First-principles data

## RbPbSb in Pnma, #62
r2SCAN+rVV10 results
mean atoms-in-molecules (AIM) charge on Rb: 0.75 e
mean atoms-in-molecules (AIM) charge on Pb: 0.15 e
mean atoms-in-molecules (AIM) charge on Sb: -0.89 e

## Y2VO5 in C2/c, #15
r2SCAN+U results
band gap pressure coefficient: -0.4 meV/GPa
calculated hydrostatic deformation potential of the gap (dE_g/dlnV): 0.04 eV
calculated volume deformation potential of the minimum direct band gap: -0.46 eV
normalized volume derivative of the magnetic moment, (V/M)(dM/dV): 0.07
inverse volume compressibility: 93.2 GPa